* reconstructed bare monoclinic HfO$_{2}$(001) with O then replaced by S at 0.9 per nm², recoil ejection of Hf from the surface, kick along the outward normal to the Hf atom, which has 5 Hf-O and 1 Hf-S bonds to the surface and lies 0.88 Å below the highest atom, 1.06 nm² cell at 0 K, one trajectory after a recoil of 15.38 eV, the departing fragment being the kicked atoms with any ligands that hung on them, less any that have broken away: r2SCAN molecular dynamics (remark: may be off, as the trajectory didn't conserve energy well) backward pull on the departing fragment at 14.25 fs 4.51 eV/Å, backward pull on the departing fragment at 26.31 fs 4.08 eV/Å, backward pull on the departing fragment at 42.06 fs 3.26 eV/Å, backward pull on the departing fragment at 59.28 fs 3.40 eV/Å, backward pull on the departing fragment at 74.28 fs 6.92 eV/Å, backward pull on the departing fragment at 100.18 fs 2.24 eV/Å